Calculated properties

| Compound | Case | Functional | Remark | Work function of the uncoated surface [eV] |
|---|---|---|---|---|
| pristine Mo(110) | ordered monolayer of the thiol C2H6S (R-SH → RS* + ½ H2, R = ethyl), 3.58 molecules per nm², 1 per cell | optB88-vdW on rev-vdW-DF2 geometries | not checked against measurements; noisy by about 0.05 eV | 4.86 |
| pristine Cu(111) | ordered monolayer of the thiol C2H6S (R-SH → RS* + ½ H2, R = ethyl), 3.64 molecules per nm², 1 per cell | BEEF-vdW on rev-vdW-DF2 geometries | not checked against measurements | 4.98 |
| bare Ag(111) | ordered monolayer of the thiol C4H10S (R-SH → RS* + ½ H2, R = butyl), 3.97 molecules per nm², 2 per cell | r²SCAN+rVV10 on rev-vdW-DF2 geometries | not checked against measurements | 4.55 |
| pristine Au(111) | ordered monolayer of the thiol C6HF5S (R-SH → RS* + ½ H2, R = pentafluorophenyl), 3.92 molecules per nm², 2 per cell | rev-vdW-DF2 | not checked against measurements; without the herringbone reconstruction | 5.50 |
| pristine W(110) | ordered monolayer of the phosphonic acid C12H27O3P (R-PO(OH)2 → RPO3* + H2, R = dodecyl), 4.72 molecules per nm², 1 per cell | optB88-vdW on rev-vdW-DF2 geometries | not checked against measurements; noisy by about 0.05 eV | 5.07 |
| bare Ir(111) | ordered monolayer of the phosphonic acid C12H27O3P (R-PO(OH)2 → RPO3H* + ½ H2, R = dodecyl), 3.93 molecules per nm², 1 per cell | r²SCAN+rVV10 on rev-vdW-DF2 geometries | not checked against measurements | 5.63 |
| bare Ta(110) | ordered monolayer of the carboxylic acid C5H10O2 (R-COOH → RCOO* + ½ H2, R = butyl), 3.72 molecules per nm², 2 per cell | r²SCAN+rVV10 on rev-vdW-DF2 geometries | not checked against measurements | 5.01 |